Simulation summary

ordered Hf$_{0.25}$Zr$_{0.5}$Ti$_{0.25}$N (P3m1, No. 156) was studied in rev-vdW-DF2, where its density of states within about 0.2 eV of the Fermi level equals 0.288 states/eV per atom.
Within DFT (r2SCAN), the (110) face of Ni$_5$As$_2$ (Ibam, No. 72) (d$_{slab}$ = 10.3 Å) is found to have a density of states within about 0.2 eV of the Fermi level of 0.672 states/eV per atom.
A slab cut parallel to the (10$\bar{1}$0) plane of YAgSn (around 8 angstroms thick, outermost silver swapped out for cadmium) was studied in DFT (r2SCAN), where its density of states within about 0.2 eV of the Fermi level equals 0.686 states/eV per atom.
The (11$\bar{2}$0) face of Ca$_3$La$_2$ (R$\bar{3}$m, No. 166) (d$_{slab}$ = 7.5 Å) was studied in hybrid DFT (HSE06), where its density of states within about 0.2 eV of the Fermi level equals 1.025 states/eV per atom.
The (110) surface of HfIrCoAl (F-43m) (4.3 Å film) was studied in DFT (PBEsol), where its density of states within about 0.2 eV of the Fermi level equals 0.560 states/eV per atom and its largest spin moment on one atom equals 0.000 μB.
The (010) face of PdNiSn$_4$ (P2$_1$/c, No. 14) (d$_{slab}$ = 10.4 Å) was studied in DFT (PBEsol) (remark: doubtful: the cells may differ in a second way, such as a distortion that only some of them made, so their differences needn't come from the stated change), where its density of states within about 0.2 eV of the Fermi level equals 0.437 states/eV per atom.
The (001) surface of Ti2Rh (I4/mmm) (14.5 Å film) was studied in HSEsol, where its density of states within about 0.2 eV of the Fermi level equals 0.808 states/eV per atom.
The (11$\bar{2}$0) face of IrRhCoNi (R3m, No. 160) (d$_{slab}$ = 7.9 Å) was studied in hybrid DFT (HSE06), where its density of states within about 0.2 eV of the Fermi level equals 0.367 states/eV per atom, its spin polarisation near the Fermi level equals -4.14 % and its largest spin moment on one atom equals 2.266 μB.
A slab cut parallel to the (100) plane of ordered Hf$_{0.5}$Zr$_{0.5}$TaSi (around 8 angstroms thick, outermost tantalum swapped out for vanadium) was studied in DFT (PBEsol), where its density of states within about 0.2 eV of the Fermi level equals 1.103 states/eV per atom.
Within DFT (r2SCAN), a slab cut parallel to the (100) plane of Ba$_2$Au$_5$Ga (thickness: approx. 10 Å, indexing: ordered cell, substitution: Cu for outermost Au) is found to have a density of states within about 0.2 eV of the Fermi level of 0.369 states/eV per atom.
Within optB88-vdW, the (110) face of AgInSn$_2$ (P4/mmm, No. 123) (d$_{slab}$ = 7.0 Å) is found to have a density of states within about 0.2 eV of the Fermi level of 0.376 states/eV per atom.
Within hybrid DFT (HSE06), the (110) face of Mg$_2$Rh$_3$In (P4/mmm, No. 123) (d$_{slab}$ = 6.6 Å) is found to have a density of states within about 0.2 eV of the Fermi level of 0.387 states/eV per atom.
The (11$\bar{2}$0) face of SrCa$_2$Zn$_2$Si$_2$ (R$\bar{3}$m, No. 166) (d$_{slab}$ = 8.3 Å) was studied in HSE12s, where its density of states within about 0.2 eV of the Fermi level equals 0.414 states/eV per atom.
Within DFT (r2SCAN), the (001) face of Ti$_2$RhSi$_2$ (C2/m, No. 12) (d$_{slab}$ = 7.9 Å) is found to have a density of states within about 0.2 eV of the Fermi level of 0.916 states/eV per atom.
The (101) surface of Co2Pt3Cu (P4/mmm) (10.4 Å film) was studied in DFT (PBEsol), where its density of states within about 0.2 eV of the Fermi level equals 0.953 states/eV per atom, its spin polarisation near the Fermi level equals -52.37 % and its largest spin moment on one atom equals 2.045 μB.
The (001) face of Nb$_6$Mo$_5$Mn (Immm, No. 71) (d$_{slab}$ = 20.2 Å) was studied in hybrid DFT (HSE06), where its density of states within about 0.2 eV of the Fermi level equals 0.611 states/eV per atom.